First-principles data

We ran PBEsol ΔSCF on HSE06 geometries on a Si atom (bonded to 4 O at 1.61 to 1.63 Å; 3.0 Å from the defect's centre; 1.1 Å into the amorphous SiO2 from the SiO2/HfO2 interface nearest the channel's upper face) at an O vacancy (charge 0; 0.9 Å into the amorphous SiO2 from the SiO2/HfO2 interface nearest the channel's upper face) in a stack of HfO₂/SiO₂/(001) Si heterostructure (remark: atoms' shifts narrowly missed their lab check; one small model of the interface; includes a wider rearrangement of the stack; its carriers may lie in a trap of the stack's own; atoms move off their sites; a lower structure may be missing; the frozen core made Si's shifts 12% too large in test molecules) and found that its final-state (screening) contribution to the Si 2p binding energy shift relative to the same atom in the defect-free structure is 0.06 eV.